Task: estimate the rVV10 result for monoclinic Se$_{5}$Te$_{3}$Zr$_{4}$ (Cm).
Answer: B$_{0}$ 31 GPa

Q: What does PET-MAD-S 1.6 (machine-learned potential) give for orthorhombic AgCd$_{3}$NbTa$_{5}$ (Amm2)?
A: The B$_{0}$ is 131 GPa.